Simulation summary

| Formula | Case | Method | Remark | Segregation energy from an interstitial site in bulk W (negative if bound) [eV] |
|---|---|---|---|---|
| B at the symmetric Σ17 [001] tilt grain boundary with (530) boundary plane in bcc W | most stable interstitial site, one solute atom per 0.88 nm² | DFT-r2SCAN | this method missed its lab check | -3.97 |